First-principles data

| Formula | System | Theory | Remark | Result |
|---|---|---|---|---|
| CH₂CCH* dissociation to CHCCH* + H* at the (111) surface of molybdenum | - | r²SCAN+rVV10//rev-vdW-DF2 | the same calculation in rev-vdW-DF2 missed its lab check | activation barrier from the adsorbed reactant 0.67 eV |
| reaction Rh(EtCp)(chd)* → Rh(EtCp)* + chd* on Rh(111) | chd: 1,3-cyclohexadiene | rev-vdW-DF2 | this method missed its lab check; a much lower path may exist; DFT didn't follow the whole path | activation barrier from the adsorbed reactant 2.12 eV; energy of the transition state relative to the gas-phase reactant 0.62 eV |